First-principles data

monoclinic K₂ThSnSeS₃ (Pm); DFT (PBEsol); low-frequency dielectric constant 25.6
hexagonal CaCdPH (P6₃mc); DFT (PBEsol); low-frequency dielectric constant 15.1
hexagonal Na₃Sr₃AsSb₂ (P6̄2m), at 6 GPa; DFT (PBEsol) (remark: doubtful); low-frequency dielectric constant 14.6
cubic MgZrIrIn (F4̄3m), +3% uniaxial strain along [110]; DFT (r2SCAN); low-frequency dielectric constant 37.1
monoclinic Sr₄YSc₇O₁₆ (Pm), at 8 GPa; DFT (r2SCAN); low-frequency dielectric constant 16.3
Mg2SeTe (R-3m); SOGGA11; low-frequency dielectric constant 16.1
tetragonal CaAl₂Te₄ (P4/nbm); DFT (r2SCAN); low-frequency dielectric constant 13.0
hexagonal Y₂Cl₃I₃ (P6̄); DFT (PBEsol); low-frequency dielectric constant 11.3
monoclinic In₂ZrF₆ (C2/m), +2% uniaxial strain along [100], other dimensions held; DFT (r2SCAN); low-frequency dielectric constant 22.3
Ruddlesden-Popper barium orthostannate, +1% uniaxial strain along [110]; DFT (r2SCAN); low-frequency dielectric constant 17.8
KBrF6 (R-3); r2SCAN+D4; low-frequency dielectric constant 7.7
Fr2K3I2Br3 (C2/m); DFT (PBEsol); low-frequency dielectric constant 6.4
rhombohedral In₂Al₃N₅ (R3m), at 15 GPa; DFT (PBEsol) (remark: doubtful); low-frequency dielectric constant 9.6
hexagonal NaAgF₂ (P6₃/mmc); DFT (r2SCAN); low-frequency dielectric constant 7.4
cubic perovskite barium zirconate, +2% uniaxial strain along [001], other dimensions held; DFT (r2SCAN); low-frequency dielectric constant 79.7 [measured: unstrained BaZrO3 (perovskite, Pm-3m): static permittivity = 40 (ceramic)]
tetragonal Rb₄TeSe (P4/mmm); DFT (LDA); low-frequency dielectric constant 5.8
tetragonal HfGe₂SiO₈ (I4̄m2); DFT (PBEsol); low-frequency dielectric constant 23.2
InAsS4 (I-4); DFT (r2SCAN); low-frequency dielectric constant 8.7
rhombohedral cadmium cyanamide (R3̄m), +3.6% shear strain between [11-20] and [1-100]; DFT (LDA); low-frequency dielectric constant 11.5
Ta3NbCo4Ge4 (P-43m); DFT (r2SCAN); low-frequency dielectric constant 28.5
monoclinic Ca₂Pb₃O₈ (C2/m), at 5 GPa; DFT (PBEsol); low-frequency dielectric constant 11.1
orthorhombic Li₃ClI₂ (Imm2); DFT (PBEsol); low-frequency dielectric constant 5.2
Bi4O7 (P-1), +3% biaxial strain in the (100) plane; DFT (PBEsol) (remark: doubtful); low-frequency dielectric constant 45.0
orthorhombic Rb₂SiP₂ (Ibam); r2SCAN+D3(BJ); low-frequency dielectric constant 8.5